Simulation summary

Formula & Space group & System & Theory & Result \\
\hline
B31 MnP (001) & - & film 5.9 angstroms in thickness & PBE & mean distance to the nearest neighbour 2.278 Å; distance between the film's outermost nuclei 5.176 Å; shortest distance between two atoms 2.243 Å \\
O$_2$Ti (10-11) & P3$_2$21 & film 3.9 angstroms in thickness & PBEsol & mean distance to the nearest neighbour 1.866 Å; distance between the film's outermost nuclei 2.003 Å; shortest distance between two atoms 1.863 Å \\
Al$_4$Ni$_3$ (001) & C2/m & film 4.6 angstroms in thickness & PBE & mean distance to the nearest neighbour 2.395 Å; distance between the film's outermost nuclei 2.895 Å; shortest distance between two atoms 2.386 Å \\
IrPt & C2/m & (100) surface, 18.0 Å film & PBE & mean distance to the nearest neighbour 2.696 Å; distance between the film's outermost nuclei 15.93 Å; shortest distance between two atoms 2.648 Å \\
graphite (C) & P63/mmc & sheet, 4 layers & rev-vdW-DF2 & mean distance to the nearest neighbour 1.425 Å; height between the outermost atoms 10.03 Å; mean spacing of the layers 3.342 Å \\
SeTeZr & P3m1 & two-dimensional structure, thickness 1 layer & PBE+D3(BJ) & mean distance to the nearest neighbour 2.751 Å; height between the outermost atoms 3.405 Å; lattice constant a 3.820 Å \\
WC-type NTa (11-20) & - & film 7.4 angstroms in thickness & PBE & mean distance to the nearest neighbour 2.151 Å; distance between the film's outermost nuclei 5.717 Å; shortest distance between two atoms 2.063 Å \\
MgZn4Te5 & R3m & (11-20) surface, 6.5 Å film & r2SCAN & mean distance to the nearest neighbour 2.615 Å; distance between the film's outermost nuclei 4.944 Å; shortest distance between two atoms 2.580 Å \\
Ge$_2$NiRu (010) & Pmn2$_1$ & film 11.3 angstroms in thickness & PBE & mean distance to the nearest neighbour 2.417 Å; distance between the film's outermost nuclei 10.32 Å; shortest distance between two atoms 2.392 Å \\
ordered InSe$_{0.5}$S$_{0.5}$ & P2$_1$/m & two-dimensional structure, 2 layers thick & PBE+D3(BJ) & mean distance to the nearest neighbour 2.613 Å; height between the outermost atoms 7.930 Å; mean spacing of the layers 4.522 Å \\
anti-CdI2-type Ti2O & P-3m1 & (11-20) surface, 7.4 Å film & PBEsol & mean distance to the nearest neighbour 2.006 Å; distance between the film's outermost nuclei 5.736 Å; shortest distance between two atoms 1.938 Å \\
B33 HfNi & Cmcm & (001) surface, 8.1 Å film & PBE & mean distance to the nearest neighbour 2.573 Å; distance between the film's outermost nuclei 5.992 Å; shortest distance between two atoms 2.559 Å \\
GePb (110) & F-43m & film 11.4 angstroms in thickness & PBE & mean distance to the nearest neighbour 2.777 Å; distance between the film's outermost nuclei 9.775 Å; shortest distance between two atoms 2.751 Å \\
As$_2$GaIn$_3$P$_2$ (010) & Cm & film 8.3 angstroms in thickness & PBEsol & mean distance to the nearest neighbour 2.464 Å; distance between the film's outermost nuclei 6.963 Å; shortest distance between two atoms 2.327 Å \\
4H hexagonal Ag (0001) & - & film 16.9 angstroms in thickness & PBE & mean distance to the nearest neighbour 2.917 Å; distance between the film's outermost nuclei 14.46 Å; shortest distance between two atoms 2.917 Å \\
AsIMg$_2$ (11-20) & R3m & film 4.4 angstroms in thickness & PBE & mean distance to the nearest neighbour 2.583 Å; distance between the film's outermost nuclei 3.039 Å; shortest distance between two atoms 2.488 Å \\
InGaSb2 & Pmn21 & (100) surface, 8.9 Å film & r2SCAN & mean distance to the nearest neighbour 2.693 Å; distance between the film's outermost nuclei 7.495 Å; shortest distance between two atoms 2.634 Å \\
Al$_2$Cd & - & film with its surfaces parallel to the (100) planes, film thickness ~9 Å, {110}-oriented with respect to the parent cubic axes, Sn in place of the outermost Cd & PBE & mean distance to the nearest neighbour 2.808 Å; height between the outermost atoms 7.438 Å; distance from a replaced site to the nearest atom of the rest of the film 2.986 Å \\
bcc Fe (001) & - & film 7.1 angstroms in thickness & PBE & mean distance to the nearest neighbour 2.453 Å; distance between the film's outermost nuclei 5.716 Å; shortest distance between two atoms 2.445 Å \\
I$_2$InTl & - & two-dimensional structure & PBE & mean distance to the nearest neighbour 3.281 Å; height between the outermost atoms 3.431 Å; lattice constant a 7.043 Å; lattice constant b 21.10 Å; mean distance from In to its 5 nearest neighbours 3.463 Å; mean distance from Tl to its 5 nearest neighbours 3.485 Å \\
ordered MoS$_{0.5}$Se$_{1.5}$ & Cm & two-dimensional structure, 3 layers thick & PBE+D3(BJ) & mean distance to the nearest neighbour 2.464 Å; height between the outermost atoms 15.96 Å; mean spacing of the layers 6.282 Å \\
CCdSSi (11-20) & P3m1 & film 8.3 angstroms in thickness & PBEsol & mean distance to the nearest neighbour 2.032 Å; distance between the film's outermost nuclei 7.897 Å; shortest distance between two atoms 1.775 Å \\
BiSbTe$_3$ & Cm & two-dimensional structure, thickness 1 layer & PBE+D3(BJ) & mean distance to the nearest neighbour 2.882 Å; height between the outermost atoms 3.926 Å; lattice constant a 4.313 Å; lattice constant b 23.98 Å \\
CsCl-type MgPd (110) & Pm-3m & film 11.3 angstroms in thickness & PBE & mean distance to the nearest neighbour 2.719 Å; distance between the film's outermost nuclei 9.188 Å; shortest distance between two atoms 2.663 Å \\
CdCu$_2$ (110) & I4/mmm & film 4.4 angstroms in thickness & PBE & mean distance to the nearest neighbour 2.508 Å; distance between the film's outermost nuclei 2.933 Å; shortest distance between two atoms 2.398 Å \\
AuCuSn8 & C222 & (010) surface, 17.4 Å film & PBEsol & mean distance to the nearest neighbour 2.743 Å; distance between the film's outermost nuclei 14.34 Å; shortest distance between two atoms 2.675 Å \\
NbNiAl2 & I-4m2 & (100) surface, 5.7 Å film & PBE & mean distance to the nearest neighbour 2.610 Å; distance between the film's outermost nuclei 3.974 Å; shortest distance between two atoms 2.567 Å \\
Ga2NAs & P3m1 & (11-20) surface, 7.3 Å film & PBE & mean distance to the nearest neighbour 2.054 Å; distance between the film's outermost nuclei 6.710 Å; shortest distance between two atoms 1.883 Å \\
CNTi$_2$ (110) & P4/mmm & film 4.2 angstroms in thickness & PBEsol & mean distance to the nearest neighbour 2.061 Å; distance between the film's outermost nuclei 2.212 Å; shortest distance between two atoms 2.027 Å \\
HfNi$_2$Si$_2$ (100) & I4/mmm & film 7.4 angstroms in thickness & PBEsol & mean distance to the nearest neighbour 2.339 Å; distance between the film's outermost nuclei 6.024 Å; shortest distance between two atoms 2.213 Å \\
LaCu2Ge2 & I4/mmm & (100) surface, 8.4 Å film & PBEsol & mean distance to the nearest neighbour 2.546 Å; distance between the film's outermost nuclei 6.581 Å; shortest distance between two atoms 2.377 Å \\
HfSSe & P-3m1 & sheet, 4 layers & PBE+D3(BJ) & mean distance to the nearest neighbour 2.584 Å; height between the outermost atoms 20.79 Å; mean spacing of the layers 5.889 Å \\